Simulation summary

PBEsol gives a neutral As monovacancy (V_As) (site 1 of 3) in triclinic ordered GaAs0.375Sb0.625 in P1 (pure-element reservoirs, 32-atom supercell) a formation energy of 2.5 eV.
HSE06 gives monoclinic mercury bismuth iodide Hg3BiI3 in Pm a theoretical bandgap energy of 0.2 eV.
PBEsol gives rhombohedral intermetallic IrRh2In4 in R-3m a min. optical phonon freq. at Γ (imag. as negative) of 77.61 cm^-1.
OFR2 gives orthorhombic cobalt iridium aluminum oxide CoIrAl2O8 in Immm (remark: doubtful) an average volume per atom of 9 A^3/atom.
EAM (force field) gives tetragonal intermetallic Pd8Au in I4/mmm an average volume per atom of 15 A^3/atom.
PBEsol gives the (110) facet of monoclinic intermetallic Pd8AuIn2 in C2/m (slab thickness = 7.7 Å) a work function φ of 4.7 eV.
PBEsol gives Re substituting for Ge in chalcopyrite CdGeAs2 in I-42d (1 in 8) a theoretical energy gap between occupied and unoccupied states of 0.000 eV.
r²SCAN gives the (101) surface of Co4Pt5Cu in P4/mmm (10.6 Å film) a net magnetic moment μ of 1.0 μ_B/atom.
vdW-DF2 gives tetragonal Y3Fe2B2N3 in I4/mmm a net magnetic moment μ of 0.2 μ_B/atom.
HSE06+D3(BJ) predicts that a neutral S-on-Se antisite defect (S_Se) (next to 3 Pt) in trigonal Sn3PtS6Se2 in P3m1 (36 atoms/cell) has a theoretical widest band gap in the vicinity of the Fermi level of 1.167 eV and a theoretical energy gap between occupied and unoccupied states of 1.167 eV.
GAM predicts that a neutral Fe monovacancy (V_Fe) in trigonal barium magnesium iron oxide Ba3MgFe2O9 in P-3m1 (pure-element reservoirs, 30-atom supercell) (remark: doubtful: it includes the strain energy of another functional's geometry) has a formation energy of 6.7 eV.
SCAN gives a neutral Ga monovacancy (V_Ga) (next to 3 As and 1 P) in trigonal Ga3AlPAs3 in P3m1 (32 atoms/cell) (remark: doubtful) a net μ_spin per cell of 1.06 μB.
PBEsol predicts that hexagonal intermetallic PdCu2Sn2 in P-6m2 has a heat of formation of -0.1 eV per atom.
r2SCAN+rVV10 predicts that the (110) surface of RhNiZn2 in Fm-3m (8.2 Å film) has a DOS within ~0.2 eV of E_F of 0.506 states/eV per atom.
PBEsol predicts that the (010) facet of orthorhombic Pd2Ni3GeSi3 in Amm2 (slab thickness = 5.4 Å) has a surface energy of 1.9 J/m^2.
LAK gives a neutral In monovacancy (V_In) (site 2 of 2) in tetragonal gold indium bismuth antimonide Au2In2BiSb in P-4m2 (pure-element reservoirs, 24-atom supercell) (remark: doubtful: it includes the strain energy of another functional's geometry) a formation energy of 0.2 eV.